Calculated properties

Calculations on PtLaSr$_2$Ba (P4/mmm) with DFT-r2SCAN yield an ε″ (interband, 0.5 eV) of 41, an ε″ (interband, 0.75 eV) of 28, an ε″ (interband, 1 eV) of 23, an ε″ (interband, 1.25 eV) of 19, an ε″ (interband, 1.5 eV) of 15 and an ε″ (interband, 2 eV) of 11.

With DFT-r2SCAN, we obtain for Sn$_2$ScLa$_3$ (Immm) an ε″ (interband, 0.5 eV) of 35, an ε″ (interband, 0.75 eV) of 26, an ε″ (interband, 1 eV) of 20, an ε″ (interband, 1.25 eV) of 20, an ε″ (interband, 1.5 eV) of 21 and an ε″ (interband, 2 eV) of 15.

Calculations on Ti2Pt2Cu2InAl (P-4m2) with DFT-r2SCAN yield an ε″ (interband, 3 eV) of 12 and an ε″ (interband, 5 eV) of 13.

With DFT-r2SCAN, we obtain for AlAu$_6$Cu$_2$ (Fmmm) an ε″ (interband, 3 eV) of 8.4 and an ε″ (interband, 5 eV) of 5.6.